Computed values

[DFT-r2SCAN] SnTe3O8 (No. 206): E_form = -1.28 eV atom⁻¹; vs measured: formation enthalpy -1613.7 kJ/mol (cubic, 296 K, Knudsen effusion mass spectrometry)